DFT results

compound	space group	system	method	remark	²⁷Al isotropic hyperfine coupling constant [MHz]	axial part b of the aluminum-27 hyperfine interaction (A∥ = A_iso + 2b) [MHz]
α-Al2O3	R-3c	C on O's site next to Zn on Al's site, charge +2, spin 1/2, about C1 symmetry, nucleus: Al with 5 O at 1.84 to 1.99 Å and 1 C at 2.18 Å, 2.18 Å from the atom with the most spin	HSE06	the isotropic part lacks core polarization	17.5	5.85
AlN (aluminum nitride)	-	Be_Al-B_Al complex, charge 0, spin 1/2, about C1 symmetry, nucleus: Al with 4 N at 1.87 to 1.95 Å, 1.95 Å from the atom with the most spin	r2SCAN on HSE06 geometries	the isotropic part lacks core polarization	-27.0	0.62